TiTaB4 (space group P6/mmm)
functional: derived from Eliashberg theory (on r2SCAN's linear response, with PBEsol's spin-orbit correction)
thermodynamic critical field at 0 K: 0 mT